[r²SCAN+rVV10] triclinic Ni12In6TaTe12 (P-1, no. 2): enthalpy of formation = -0.23 eV atom⁻¹
[r2SCAN] tetragonal Ta2N3 (P-4m2, no. 115): enthalpy of formation = -1.25 eV atom⁻¹
[r2SCAN] orthorhombic PrOs2B2 (Fddd, no. 70): enthalpy of formation = -0.49 eV atom⁻¹
[r2SCAN] PdAu6Cd (I4/mmm): enthalpy of formation = -0.14 eV atom⁻¹